Calculated properties

beta-Si3N4 (P63/m), C on N's site, charge +1, on the N site with 3 Si at 1.73 Å, atom: Si with 3 N at 1.72 to 1.73 Å and 1 C at 1.90 Å, 1.9 Å from the defect | HSE06 ΔSCF on r²SCAN geometries (remark: such values missed their lab check; the frozen core may make Si's shifts 10 to 20% too large) | core-level Si 2p binding-energy shift (relative to the perfect crystal): 0.26 eV
wurtzite Al<sub>0.67</sub>Sc<sub>0.33</sub>N doped with 4.17% La on the cation sites, zero external stress, single Al<sub>30</sub>Sc<sub>16</sub>La<sub>2</sub>N<sub>48</sub> SQS cell, lowest-lying free (unconstrained) switching path found, 48-f.u. cell | DFT-PBEsol (remark: not checked against measurements) | switching barrier: 60.4 meV per formula unit
(111) face of palladium with one chlorine atom incorporated substitutionally in its first atomic layer, off-site relaxation of Cl | RPBE on rescaled rev-vdW-DF2 geometries (remark: the same calculation in rev-vdW-DF2 missed its lab check on pure metals) | substitution energy (Cl taken from gaseous HCl minus ½ H2, Pd returned to solid Pd): 0.22 eV | segregation energy (from the like site 4.5 Å deep, negative if this site is favored): -2.33 eV
diamond cubic Si (No. 227), Mn at a substitutional site | DD-RSH-CAM (remark: less sure for a partly filled d or f shell; this method missed its lab check) | transition level above valence band (0/-1): 0.68 eV | transition level below conduction band (0/-1): 0.41 eV; vs measured: Si (Fd-3m): defect level below the conduction band 0.43 eV (for Mn, acceptor, substitutional), defect level below the conduction band 0.43 eV (for Mn, acceptor, substitutional Mn)
Heusler InNi<sub>2</sub>Sc, after r2SCAN structural relaxation | DFT-r2SCAN | product ρλ of resistivity and mean free path (constant mean free path): 9.20 ×10⁻¹⁶ Ω m²
alpha-Al<sub>2</sub>O<sub>3</sub> (No. 167), Cu substitutional on Al, charge -1, spin 1/2, about C1 symmetry, nucleus: Al with 6 O at 1.84 to 2.00 Å, 2.77 Å from the atom with the most spin | DFT-HSE06 (remark: the isotropic part lacks core polarization) | principal ²⁷Al hyperfine value (smallest in size): -1.13 MHz | principal ²⁷Al hyperfine value (middle in size): -3.45 MHz | principal ²⁷Al hyperfine value (largest in size): -3.67 MHz
monoclinic HfO2 (P21/c), interstitial Ag | G0W0@r²SCAN + r²SCAN relaxation energies (remark: a lower state may be missing; less sure for a partly filled d or f shell; the carriers may be the host's own; an unsure finite-size correction; the host's gap may be too narrow; not converged with the cell's size; not checked against measurements) | transition level above valence band (+3/+2): 1.09 eV
the aqueous oxidation of the Si-H bond of Si(SiH3)(CH3)(OH)-H (a cluster model of silicon with carbon) by H2O2, 3 further explicit waters, etchant at 1 mol/L, multistep oxidation | ωB97M-V/SMD//B3LYP-D4 (remark: this method missed its lab check) | electronic energy of the reactant complex relative to the separated reactants: -30.0 kJ/mol | electronic energy of the first transition state relative to the separated reactants (Si-O forms and 2 H transfers): 39.3 kJ/mol | electronic energy of the intermediate relative to the separated reactants (adduct): 36.8 kJ/mol | electronic energy of the second transition state relative to the separated reactants (H-O forms, Si-H breaks, O-O breaks and H transfer): 67.1 kJ/mol | electronic energy of the product complex relative to the separated reactants: -488.5 kJ/mol
amorphous SiO<sub>2</sub> film surface with an areal OH density of 4.1/nm², reaction O-[C4H12NSi]* + RuCp2 → O-Ru(C5H5)* + [C4H12NSi]C5H5 (RuCp2 = bis(cyclopentadienyl)ruthenium) at a full inhibitor layer of bis(dimethylamino)dimethylsilane (bound by SiMe2(NMe2)2 + H* → SiC4H12N* + C2H7N; 2.1 per nm²), surface cell area 1.45 nm², p = 10 Pa | transition-state theory on rev-vdW-DF2//r²SCAN+rVV10 (remark: not checked against measurements; a higher saddle may lie on the way; from a constrained structure, not a true saddle; one patch of a glass that a learned potential made; the slab has a lower form; with estimated vibrations) | log10 of the rate constant of the reaction from the adsorbed state in s⁻¹ (250 °C): -28.8
C6H6 adsorbed on Mo(110) precovered with 8.0 O per nm², 1.12 nm² cell | rev-vdW-DF2 (remark: the layer rearranges into a higher form than its reference, and a lower one may exist) | net Bader charge on the adsorbate: -0.64 e | work function change on adsorption: -0.55 eV | highest harmonic wavenumber of the adsorbate: 3086 cm-1
diamond-cubic Ge (No. 227), migration of the vanadium interstitial, path: the lowest for long-range travel, charge +2 | DFT-PBEsol (remark: the same calculation in r2SCAN missed its lab check) | migration volume (positive if pressure raises the barrier): 10.8 Å³ | slope of the migration barrier with tensile biaxial strain in the (001) plane: -53 meV/% | slope of the migration barrier with tensile strain under uniaxial stress along [110] (minimum over orientations): -41 meV/% | slope of the migration barrier with tensile strain under uniaxial stress along [110] (maximum over orientations): -10 meV/%
surface reaction SiH<sub>2</sub>Cl<sub>2</sub>_ads → SiHCl<sub>2</sub>_ads + H_ads on single-crystal Rh(211) | harmonic transition-state theory on RPBE//rev-vdW-DF2 (remark: it probably has a faster way to split; the saddle is mainly another motion than the bond's breaking; further bonds break past the saddle; the reactant is unbound in this method, so this means little) | log10 of the forward rate constant in s⁻¹ (200 °C): 10.4 | log10 of the forward rate constant in s⁻¹ (300 °C): 10.8 | log10 of the forward rate constant in s⁻¹ (400 °C): 11.1